Calculations on NaPbSI (R3m) with r2SCAN+rVV10 yield a splitting of the top two valence bands of 0.57 eV.
Calculations on (H3O)I·2H2O (Cc) with r2SCAN+rVV10 yield a splitting of the top two valence bands of 0.00 eV.
Calculations on IrAsTe (P213) with r2SCAN yield a splitting of the top two valence bands of 0.24 eV.
Calculations on CsTlGeOSe2 (C2/m) with r2SCAN+rVV10 yield a splitting of the top two valence bands of 0.01 eV.
With r2SCAN+rVV10, we obtain for RbNaAgAs (P21/m) a splitting of the top two valence bands of 0.00 eV.
Calculations on CaZnZr2N4 (Cmcm) with r2SCAN yield a splitting of the top two valence bands of 0.00 eV.
With r2SCAN+rVV10, we obtain for RbAgSn2Br6 (R3) a splitting of the top two valence bands of 1.06 eV.
Calculations on Ba8P5H (I-4) with r2SCAN+rVV10 yield a splitting of the top two valence bands of 0.00 eV.
With r2SCAN+rVV10, we obtain for C14H18Ag2I4N2 (P-1) a splitting of the top two valence bands of 0.04 eV.
With r2SCAN+rVV10, we obtain for CsKGeSe2S (C2/m) a splitting of the top two valence bands of 0.01 eV.
Calculations on ThHTeI (R3m) with r2SCAN+rVV10 yield a splitting of the top two valence bands of 0.32 eV.
Calculations on Ag6Ge2O7 (P21) with r2SCAN yield a splitting of the top two valence bands of 0.00 eV.